First-principles data

C4H7BrINTe2 (Cc) by r2SCAN+SOC → reciprocal of the direction-averaged inverse hole effective mass 2.394 mₑ
Cs2InBiBr6 (Fm-3m), +2% biaxial strain in the (001) plane, other dimensions held by r2SCAN → reciprocal of the direction-averaged inverse hole effective mass 0.109 mₑ, E_strained − E_unstrained 3.840 meV atom⁻¹, avg. in-plane stress (+ = tension) 0.757 GPa
ordered Ge₄CdSe₀.₅S₂.₅Te₂ (Cm) by PBEsol → reciprocal of the direction-averaged inverse hole effective mass 0.647 mₑ
ordered In₀.₄Ga₀.₆P (Imm2), -0.8% biaxial strain in the (100) plane by r2SCAN → reciprocal of the direction-averaged inverse hole effective mass 0.219 mₑ, E_strained − E_unstrained 1.536 meV atom⁻¹, avg. in-plane stress (+ = tension) -1.389 GPa
LaAlTiO₅ (C2/c), +3% biaxial strain in the (001) plane by PBEsol (remark: doubtful) → reciprocal of the direction-averaged inverse hole effective mass 4.146 mₑ
WMo₂Se₆ (P-6m2), +3% biaxial strain in the (0001) plane, other dimensions held by GFN1-xTB (tight binding) (remark: doubtful: it relaxed to a cell whose proportions differ from the given one's by over 8%) → reciprocal of the direction-averaged inverse hole effective mass 0.670 mₑ, E_strained − E_unstrained 18.05 meV atom⁻¹, avg. in-plane stress (+ = tension) 4.534 GPa
C₆H₁₈SSi₂ (C2/c), at 6 GPa by rVV10 (remark: doubtful) → reciprocal of the direction-averaged inverse hole effective mass 2.970 mₑ
C₄H₆ (C2/m), -0.75% biaxial strain in the (001) plane by r2SCAN+D3(BJ) (remark: doubtful) → reciprocal of the direction-averaged inverse hole effective mass 1.285 mₑ